Simulation summary

HSE06 run on ZnGaNi2 [P6_3/mmc, No. 194] finished: calculated VBM–CBM gap = 0.00 eV
PBEsol run on SbAu3 [Pmmn, No. 59] finished: formation energy per atom = 0.04 eV atom⁻¹
optPBE-vdW run on Sn3SeS5 [R3, No. 146] finished: me* = 0.43 mₑ
BEEF-vdW run on PtLaSb [P3m1, No. 156] finished: density of electronic states g(E) within roughly 0.2 eV on either side of the Fermi level = 0.387 states/eV per atom, average band velocity magnitude at EF = 3.513 10⁵ m/s, Drude ħω_p (rms average over x, y and z) = 2.406 eV, in-plane Drude plasma frequency = 2.519 eV, bare c-axis plasma frequency ωp,c = 2.165 eV, ρ × λ (directional average) = 34.59 10⁻¹⁶ Ω m²